1. gaseous BCl3(NHMe2), name: trichloro(dimethylamine)boron: G0W0@ωB97X-D3(BJ)//ωB97X-D3(BJ) binding energy of occupied level 7 (counted from the highest, with levels of like energy grouped) 14.7 eV, binding energy of occupied level 8 (counted from the highest, with levels of like energy grouped) 15.2 eV, binding energy of occupied level 9 (counted from the highest, with levels of like energy grouped) 15.5 eV, binding energy of occupied level 10 (counted from the highest, with levels of like energy grouped) 16.1 eV, binding energy of occupied level 11 (counted from the highest, with levels of like energy grouped) 17.0 eV, binding energy of occupied level 12 (counted from the highest, with levels of like energy grouped) 18.2 eV
2. gaseous Rh(acac)(cod), name: (acetylacetonato)(1,5-cyclooctadiene)rhodium: G0W0@ωB97X-D3(BJ)//ωB97X-D3(BJ) (remark: not checked against measurements) binding energy of occupied level 7 (counted from the highest, with levels of like energy grouped) 10.4 eV, binding energy of occupied level 8 (counted from the highest, with levels of like energy grouped) 11.0 eV, binding energy of occupied level 9 (counted from the highest, with levels of like energy grouped) 11.1 eV, binding energy of occupied level 10 (counted from the highest, with levels of like energy grouped) 11.4 eV, binding energy of occupied level 11 (counted from the highest, with levels of like energy grouped) 12.1 eV, binding energy of occupied level 12 (counted from the highest, with levels of like energy grouped) 12.2 eV
3. gaseous RuI3, name: ruthenium triiodide: G0W0@ωB97X-D3(BJ)//ωB97X-D3(BJ) (remark: not checked against measurements) binding energy of occupied level 7 (counted from the highest, with levels of like energy grouped) 9.9 eV, binding energy of occupied level 8 (counted from the highest, with levels of like energy grouped) 10.0 eV, binding energy of occupied level 9 (counted from the highest, with levels of like energy grouped) 10.1 eV, binding energy of occupied level 10 (counted from the highest, with levels of like energy grouped) 10.4 eV, binding energy of occupied level 11 (counted from the highest, with levels of like energy grouped) 10.5 eV, binding energy of occupied level 12 (counted from the highest, with levels of like energy grouped) 10.5 eV
4. gaseous SiCl2(NCO), name: dichloro(isocyanato)silicon: G0W0@ωB97X-D3(BJ)//ωB97X-D3(BJ) (remark: not checked against measurements) binding energy of occupied level 7 (counted from the highest, with levels of like energy grouped) 13.0 eV, binding energy of occupied level 8 (counted from the highest, with levels of like energy grouped) 13.4 eV, binding energy of occupied level 9 (counted from the highest, with levels of like energy grouped) 13.8 eV, binding energy of occupied level 10 (counted from the highest, with levels of like energy grouped) 14.7 eV, binding energy of occupied level 11 (counted from the highest, with levels of like energy grouped) 15.9 eV, binding energy of occupied level 12 (counted from the highest, with levels of like energy grouped) 16.3 eV
5. gaseous Hf(OEt)3, name: triethoxohafnium: G0W0@ωB97X-D3(BJ)//ωB97X-D3(BJ) (remark: not checked against measurements) binding energy of occupied level 7 (counted from the highest, with levels of like energy grouped) 13.6 eV, binding energy of occupied level 8 (counted from the highest, with levels of like energy grouped) 14.2 eV, binding energy of occupied level 9 (counted from the highest, with levels of like energy grouped) 14.4 eV, binding energy of occupied level 10 (counted from the highest, with levels of like energy grouped) 15.5 eV, binding energy of occupied level 11 (counted from the highest, with levels of like energy grouped) 15.7 eV, binding energy of occupied level 12 (counted from the highest, with levels of like energy grouped) 16.0 eV
6. gaseous C2HF3, name: trifluoroethylene: G0W0@ωB97X-D3(BJ)//ωB97X-D3(BJ) binding energy of occupied level 7 (counted from the highest, with levels of like energy grouped) 18.8 eV, binding energy of occupied level 8 (counted from the highest, with levels of like energy grouped) 20.0 eV
7. gaseous Sn(iPr)(NMe2)2, name: bis(dimethylamido)(isopropyl)tin: G0W0@ωB97X-D3(BJ)//ωB97X-D3(BJ) (remark: not checked against measurements) binding energy of occupied level 7 (counted from the highest, with levels of like energy grouped) 10.0 eV, binding energy of occupied level 8 (counted from the highest, with levels of like energy grouped) 11.0 eV, binding energy of occupied level 9 (counted from the highest, with levels of like energy grouped) 12.1 eV, binding energy of occupied level 10 (counted from the highest, with levels of like energy grouped) 12.1 eV, binding energy of occupied level 11 (counted from the highest, with levels of like energy grouped) 12.8 eV, binding energy of occupied level 12 (counted from the highest, with levels of like energy grouped) 13.0 eV
8. gaseous AlHMe, name: hydrido(methyl)aluminium: G0W0@ωB97X-D3(BJ)//ωB97X-D3(BJ) (remark: not checked against measurements) binding energy of occupied level 7 (counted from the highest, with levels of like energy grouped) 14.2 eV, binding energy of occupied level 8 (counted from the highest, with levels of like energy grouped) 22.1 eV
9. gaseous Mo(allyl), name: (allyl)molybdenum: G0W0@ωB97X-D3(BJ)//ωB97X-D3(BJ) (remark: not checked against measurements) binding energy of occupied level 7 (counted from the highest, with levels of like energy grouped) 8.8 eV, binding energy of occupied level 8 (counted from the highest, with levels of like energy grouped) 10.1 eV, binding energy of occupied level 9 (counted from the highest, with levels of like energy grouped) 12.3 eV, binding energy of occupied level 10 (counted from the highest, with levels of like energy grouped) 12.9 eV, binding energy of occupied level 11 (counted from the highest, with levels of like energy grouped) 13.8 eV, binding energy of occupied level 12 (counted from the highest, with levels of like energy grouped) 15.4 eV
10. gaseous PdCpH, name: (cyclopentadienyl)hydridopalladium: G0W0@ωB97X-D3(BJ)//ωB97X-D3(BJ) (remark: not checked against measurements) binding energy of occupied level 7 (counted from the highest, with levels of like energy grouped) 13.2 eV, binding energy of occupied level 8 (counted from the highest, with levels of like energy grouped) 13.7 eV, binding energy of occupied level 9 (counted from the highest, with levels of like energy grouped) 14.1 eV, binding energy of occupied level 10 (counted from the highest, with levels of like energy grouped) 17.6 eV, binding energy of occupied level 11 (counted from the highest, with levels of like energy grouped) 18.0 eV, binding energy of occupied level 12 (counted from the highest, with levels of like energy grouped) 22.5 eV
11. gaseous Zr(CH2Ph)Cl3, name: (benzyl)trichlorozirconium: G0W0@ωB97X-D3(BJ)//ωB97X-D3(BJ) (remark: not checked against measurements) binding energy of occupied level 7 (counted from the highest, with levels of like energy grouped) 12.0 eV, binding energy of occupied level 8 (counted from the highest, with levels of like energy grouped) 12.2 eV, binding energy of occupied level 9 (counted from the highest, with levels of like energy grouped) 12.3 eV, binding energy of occupied level 10 (counted from the highest, with levels of like energy grouped) 12.7 eV, binding energy of occupied level 11 (counted from the highest, with levels of like energy grouped) 12.8 eV, binding energy of occupied level 12 (counted from the highest, with levels of like energy grouped) 13.1 eV
12. gaseous Rh(OAc), name: (acetato)rhodium: G0W0@ωB97X-D3(BJ)//ωB97X-D3(BJ) (remark: not checked against measurements) binding energy of occupied level 7 (counted from the highest, with levels of like energy grouped) 10.6 eV, binding energy of occupied level 8 (counted from the highest, with levels of like energy grouped) 10.9 eV, binding energy of occupied level 9 (counted from the highest, with levels of like energy grouped) 10.9 eV, binding energy of occupied level 10 (counted from the highest, with levels of like energy grouped) 11.5 eV, binding energy of occupied level 11 (counted from the highest, with levels of like energy grouped) 11.6 eV, binding energy of occupied level 12 (counted from the highest, with levels of like energy grouped) 13.4 eV
13. gaseous Te(OH), name: hydroxotellurium: G0W0@ωB97X-D3(BJ)//ωB97X-D3(BJ) (remark: not checked against measurements) binding energy of occupied level 7 (counted from the highest, with levels of like energy grouped) 16.5 eV, binding energy of occupied level 8 (counted from the highest, with levels of like energy grouped) 19.5 eV, binding energy of occupied level 9 (counted from the highest, with levels of like energy grouped) 20.2 eV, binding energy of occupied level 10 (counted from the highest, with levels of like energy grouped) 31.2 eV
14. gaseous YCl2(NiPr2), name: dichloro(diisopropylamido)yttrium: G0W0@ωB97X-D3(BJ)//ωB97X-D3(BJ) (remark: not checked against measurements) binding energy of occupied level 7 (counted from the highest, with levels of like energy grouped) 12.0 eV, binding energy of occupied level 8 (counted from the highest, with levels of like energy grouped) 12.3 eV, binding energy of occupied level 9 (counted from the highest, with levels of like energy grouped) 12.7 eV, binding energy of occupied level 10 (counted from the highest, with levels of like energy grouped) 13.2 eV, binding energy of occupied level 11 (counted from the highest, with levels of like energy grouped) 13.4 eV, binding energy of occupied level 12 (counted from the highest, with levels of like energy grouped) 14.4 eV
15. gaseous WMe3, name: trimethyltungsten: G0W0@ωB97X-D3(BJ)//ωB97X-D3(BJ) (remark: not checked against measurements) binding energy of occupied level 7 (counted from the highest, with levels of like energy grouped) 13.6 eV, binding energy of occupied level 8 (counted from the highest, with levels of like energy grouped) 13.9 eV, binding energy of occupied level 9 (counted from the highest, with levels of like energy grouped) 21.6 eV
16. gaseous BCl(NH2), name: amidochloroboron: G0W0@ωB97X-D3(BJ)//ωB97X-D3(BJ) (remark: not checked against measurements) binding energy of occupied level 7 (counted from the highest, with levels of like energy grouped) 15.1 eV, binding energy of occupied level 8 (counted from the highest, with levels of like energy grouped) 18.0 eV, binding energy of occupied level 9 (counted from the highest, with levels of like energy grouped) 18.3 eV, binding energy of occupied level 10 (counted from the highest, with levels of like energy grouped) 25.5 eV, binding energy of occupied level 11 (counted from the highest, with levels of like energy grouped) 28.2 eV
17. gaseous CCl2BrI, name: bromodichloroiodomethane: G0W0@ωB97X-D3(BJ)//ωB97X-D3(BJ) binding energy of occupied level 7 (counted from the highest, with levels of like energy grouped) 15.8 eV, binding energy of occupied level 8 (counted from the highest, with levels of like energy grouped) 16.2 eV, binding energy of occupied level 9 (counted from the highest, with levels of like energy grouped) 19.6 eV
18. gaseous SiF3(OPh), name: trifluoro(phenoxy)silane: G0W0@ωB97X-D3(BJ)//ωB97X-D3(BJ) binding energy of occupied level 7 (counted from the highest, with levels of like energy grouped) 15.0 eV, binding energy of occupied level 8 (counted from the highest, with levels of like energy grouped) 15.0 eV, binding energy of occupied level 9 (counted from the highest, with levels of like energy grouped) 15.6 eV, binding energy of occupied level 10 (counted from the highest, with levels of like energy grouped) 15.8 eV, binding energy of occupied level 11 (counted from the highest, with levels of like energy grouped) 16.1 eV, binding energy of occupied level 12 (counted from the highest, with levels of like energy grouped) 16.3 eV
19. gaseous Sn(iPr), name: isopropyltin: G0W0@ωB97X-D3(BJ)//ωB97X-D3(BJ) (remark: not checked against measurements) binding energy of occupied level 7 (counted from the highest, with levels of like energy grouped) 13.3 eV, binding energy of occupied level 8 (counted from the highest, with levels of like energy grouped) 13.7 eV, binding energy of occupied level 9 (counted from the highest, with levels of like energy grouped) 14.1 eV, binding energy of occupied level 10 (counted from the highest, with levels of like energy grouped) 15.3 eV, binding energy of occupied level 11 (counted from the highest, with levels of like energy grouped) 15.6 eV, binding energy of occupied level 12 (counted from the highest, with levels of like energy grouped) 15.7 eV
20. gaseous Ti(NHMe)4, name: tetrakis(methylamido)titanium: G0W0@ωB97X-D3(BJ)//ωB97X-D3(BJ) (remark: not checked against measurements) binding energy of occupied level 7 (counted from the highest, with levels of like energy grouped) 14.4 eV, binding energy of occupied level 8 (counted from the highest, with levels of like energy grouped) 15.5 eV, binding energy of occupied level 9 (counted from the highest, with levels of like energy grouped) 15.7 eV, binding energy of occupied level 10 (counted from the highest, with levels of like energy grouped) 21.0 eV, binding energy of occupied level 11 (counted from the highest, with levels of like energy grouped) 26.1 eV
21. gaseous Se(NEtMe)2, name: bis(ethylmethylamido)selenium: G0W0@ωB97X-D3(BJ)//ωB97X-D3(BJ) binding energy of occupied level 7 (counted from the highest, with levels of like energy grouped) 12.7 eV, binding energy of occupied level 8 (counted from the highest, with levels of like energy grouped) 13.1 eV, binding energy of occupied level 9 (counted from the highest, with levels of like energy grouped) 13.5 eV, binding energy of occupied level 10 (counted from the highest, with levels of like energy grouped) 14.0 eV, binding energy of occupied level 11 (counted from the highest, with levels of like energy grouped) 14.6 eV, binding energy of occupied level 12 (counted from the highest, with levels of like energy grouped) 14.9 eV
22. gaseous TiCp(OMe), name: (cyclopentadienyl)(methoxo)titanium: G0W0@ωB97X-D3(BJ)//ωB97X-D3(BJ) (remark: not checked against measurements) binding energy of occupied level 7 (counted from the highest, with levels of like energy grouped) 13.8 eV, binding energy of occupied level 8 (counted from the highest, with levels of like energy grouped) 14.7 eV, binding energy of occupied level 9 (counted from the highest, with levels of like energy grouped) 14.9 eV, binding energy of occupied level 10 (counted from the highest, with levels of like energy grouped) 17.6 eV, binding energy of occupied level 11 (counted from the highest, with levels of like energy grouped) 18.0 eV, binding energy of occupied level 12 (counted from the highest, with levels of like energy grouped) 21.4 eV
23. gaseous WF5(OEt), name: ethoxopentafluorotungsten: G0W0@ωB97X-D3(BJ)//ωB97X-D3(BJ) (remark: not checked against measurements) binding energy of occupied level 7 (counted from the highest, with levels of like energy grouped) 15.3 eV, binding energy of occupied level 8 (counted from the highest, with levels of like energy grouped) 15.5 eV, binding energy of occupied level 9 (counted from the highest, with levels of like energy grouped) 15.8 eV, binding energy of occupied level 10 (counted from the highest, with levels of like energy grouped) 16.0 eV, binding energy of occupied level 11 (counted from the highest, with levels of like energy grouped) 16.4 eV, binding energy of occupied level 12 (counted from the highest, with levels of like energy grouped) 16.9 eV
24. gaseous Rh(CO)3(NO), name: tricarbonyl(nitrosyl)rhodium: G0W0@ωB97X-D3(BJ)//ωB97X-D3(BJ) (remark: not checked against measurements) binding energy of occupied level 7 (counted from the highest, with levels of like energy grouped) 17.8 eV, binding energy of occupied level 8 (counted from the highest, with levels of like energy grouped) 19.3 eV, binding energy of occupied level 9 (counted from the highest, with levels of like energy grouped) 22.4 eV, binding energy of occupied level 10 (counted from the highest, with levels of like energy grouped) 35.3 eV, binding energy of occupied level 11 (counted from the highest, with levels of like energy grouped) 36.9 eV
25. gaseous IrF(CO), name: carbonylfluoroiridium: G0W0@ωB97X-D3(BJ)//ωB97X-D3(BJ) (remark: not checked against measurements) binding energy of occupied level 7 (counted from the highest, with levels of like energy grouped) 13.7 eV, binding energy of occupied level 8 (counted from the highest, with levels of like energy grouped) 16.4 eV, binding energy of occupied level 9 (counted from the highest, with levels of like energy grouped) 17.3 eV, binding energy of occupied level 10 (counted from the highest, with levels of like energy grouped) 19.8 eV, binding energy of occupied level 11 (counted from the highest, with levels of like energy grouped) 34.2 eV, binding energy of occupied level 12 (counted from the highest, with levels of like energy grouped) 35.2 eV
26. gaseous CuCp(C2H4), name: (cyclopentadienyl)(ethylene)copper: G0W0@ωB97X-D3(BJ)//ωB97X-D3(BJ) (remark: not checked against measurements) binding energy of occupied level 7 (counted from the highest, with levels of like energy grouped) 12.6 eV, binding energy of occupied level 8 (counted from the highest, with levels of like energy grouped) 13.2 eV, binding energy of occupied level 9 (counted from the highest, with levels of like energy grouped) 13.3 eV, binding energy of occupied level 10 (counted from the highest, with levels of like energy grouped) 13.5 eV, binding energy of occupied level 11 (counted from the highest, with levels of like energy grouped) 15.3 eV, binding energy of occupied level 12 (counted from the highest, with levels of like energy grouped) 16.6 eV
27. gaseous AsMe2(NiPr2), name: (diisopropylamino)dimethylarsine: G0W0@ωB97X-D3(BJ)//ωB97X-D3(BJ) binding energy of occupied level 7 (counted from the highest, with levels of like energy grouped) 13.6 eV, binding energy of occupied level 8 (counted from the highest, with levels of like energy grouped) 14.0 eV, binding energy of occupied level 9 (counted from the highest, with levels of like energy grouped) 14.4 eV, binding energy of occupied level 10 (counted from the highest, with levels of like energy grouped) 14.8 eV, binding energy of occupied level 11 (counted from the highest, with levels of like energy grouped) 15.5 eV, binding energy of occupied level 12 (counted from the highest, with levels of like energy grouped) 16.2 eV
28. gaseous Hf(OMe)4(NCMe), name: (acetonitrile)tetramethoxohafnium: G0W0@ωB97X-D3(BJ)//ωB97X-D3(BJ) (remark: not checked against measurements) binding energy of occupied level 7 (counted from the highest, with levels of like energy grouped) 14.4 eV, binding energy of occupied level 8 (counted from the highest, with levels of like energy grouped) 14.4 eV, binding energy of occupied level 9 (counted from the highest, with levels of like energy grouped) 14.6 eV, binding energy of occupied level 10 (counted from the highest, with levels of like energy grouped) 14.8 eV, binding energy of occupied level 11 (counted from the highest, with levels of like energy grouped) 14.9 eV, binding energy of occupied level 12 (counted from the highest, with levels of like energy grouped) 15.7 eV
29. gaseous Te(NMe2), name: (dimethylamido)tellurium: G0W0@ωB97X-D3(BJ)//ωB97X-D3(BJ) (remark: not checked against measurements) binding energy of occupied level 7 (counted from the highest, with levels of like energy grouped) 12.4 eV, binding energy of occupied level 8 (counted from the highest, with levels of like energy grouped) 13.7 eV, binding energy of occupied level 9 (counted from the highest, with levels of like energy grouped) 14.3 eV, binding energy of occupied level 10 (counted from the highest, with levels of like energy grouped) 15.6 eV, binding energy of occupied level 11 (counted from the highest, with levels of like energy grouped) 15.7 eV, binding energy of occupied level 12 (counted from the highest, with levels of like energy grouped) 15.9 eV
30. gaseous Ru(CO)3, name: tricarbonylruthenium: G0W0@ωB97X-D3(BJ)//ωB97X-D3(BJ) (remark: not checked against measurements) binding energy of occupied level 7 (counted from the highest, with levels of like energy grouped) 15.9 eV, binding energy of occupied level 8 (counted from the highest, with levels of like energy grouped) 16.1 eV, binding energy of occupied level 9 (counted from the highest, with levels of like energy grouped) 16.2 eV, binding energy of occupied level 10 (counted from the highest, with levels of like energy grouped) 18.8 eV, binding energy of occupied level 11 (counted from the highest, with levels of like energy grouped) 19.1 eV, binding energy of occupied level 12 (counted from the highest, with levels of like energy grouped) 34.6 eV
31. gaseous Fe(C2Me2)(CO)3, name: (2-butyne)tricarbonyliron: G0W0@ωB97X-D3(BJ)//ωB97X-D3(BJ) (remark: not checked against measurements) binding energy of occupied level 7 (counted from the highest, with levels of like energy grouped) 14.6 eV, binding energy of occupied level 8 (counted from the highest, with levels of like energy grouped) 14.7 eV, binding energy of occupied level 9 (counted from the highest, with levels of like energy grouped) 14.9 eV, binding energy of occupied level 10 (counted from the highest, with levels of like energy grouped) 14.9 eV, binding energy of occupied level 11 (counted from the highest, with levels of like energy grouped) 15.6 eV, binding energy of occupied level 12 (counted from the highest, with levels of like energy grouped) 15.9 eV
32. gaseous WO2Cl2, name: dichlorodioxotungsten: G0W0@ωB97X-D3(BJ)//ωB97X-D3(BJ) (remark: not checked against measurements) binding energy of occupied level 7 (counted from the highest, with levels of like energy grouped) 14.8 eV, binding energy of occupied level 8 (counted from the highest, with levels of like energy grouped) 14.9 eV, binding energy of occupied level 9 (counted from the highest, with levels of like energy grouped) 15.0 eV, binding energy of occupied level 10 (counted from the highest, with levels of like energy grouped) 15.1 eV, binding energy of occupied level 11 (counted from the highest, with levels of like energy grouped) 15.4 eV, binding energy of occupied level 12 (counted from the highest, with levels of like energy grouped) 25.8 eV